## Y2TiZnAs2O2 [P-4m2, tetragonal]
r2SCAN+SOC results
orbital moments (spins along c, Ti): -0.017 μB
orbital moments (spins along b, Ti): -0.012 μB

## BaZn2(BO3)2 [P212121, orthorhombic], absolute temperature 300 K
r2SCAN results
four phonon percent of heat carrying phonons scattering: 15
tunnelling percent of conductivity: 33

## double perovskite strontium aluminum tantalate, absolute temperature 600 K
r2SCAN results
lattice thermal conductivity: 4.4 W/(m K)
isotopically pure lattice thermal conductivity: 4.4 W/(m K)
lattice thermal conductivity in 100 nm grains: 4.1 W/(m K)
lattice thermal diffusivity: 1.3 mm²/s
heat capacity weighted anharmonic linewidth percent of frequency: 4.7
cubic forces at classical thermal displacements percent of harmonic: 17

## ZnPt3O6 [Cmmm, orthorhombic]
r2SCAN shifted to the HSE06 gap results
direct absorption at 589 nm: 6.6 per μm

## a-ZrO (atomic ratio Zr:O = 33.3:66.7), Pt interstitial defect, arithmetic mean over sites
HSE06 results
remark: this method missed its lab check; a learned potential made the glass
vertical level above valence band (charge -1 to 0): 2.85 eV
vertical level below conduction band (charge -1 to 0): 2.36 eV

## Bi2Se3 monolayer in contact with Sc(0001)
r2SCAN+rVV10 with HSE06 band edges results
remark: the sheet didn't stay whole; this method failed a lab check: a barrier's change between two contacts, against spectra
electron barrier: -0.528 eV

## HfSe2 monolayer in contact with Re(0001)
r2SCAN+rVV10 results
change of vacuum level on adding the sheet: -0.375 eV

## LiMn2F7 [C2/c, monoclinic]
r2SCAN+U shifted to the HSE06 gap results
birefringence at long wavelengths: 0.067
birefringence at 589 nm: 0.079